Simulation summary

## Mg5SeS4 (R-3m)
r2SCAN+rVV10 results
net moment: 0.0 μB/atom